DFT results

1. Hf3Ti3Mo2N4 (space group C2): optB88-vdW (remark: doubtful: it includes the strain energy of another functional's geometry) energy of mixing from Ti3MoN2 and Hf3MoN2 in the Imm2 structure -0.240 meV/atom
2. Hf1 Mo1 N2 Ti2 (space group C2): optB88-vdW (remark: doubtful: it includes the strain energy of another functional's geometry) energy of mixing from Ti3MoN2 and Hf3MoN2 in the Imm2 structure -10.07 meV/atom